PBE predicts that the hafnium zirconium molybdenum nitride Hf6ZrMoN4 (space group Imm2) (remark: doubtful: the cell and its end members may not have kept one structure) has a mixing energy relative to Hf3ZrN2 and Hf3MoN2 in the Amm2 structure of 5.755 meV/atom.